Simulation summary

Task: estimate the r2SCAN result for intermetallic Mo3Pd in #223.
Answer: density of states within about 0.2 eV of the Fermi level 0.957 states/eV per atom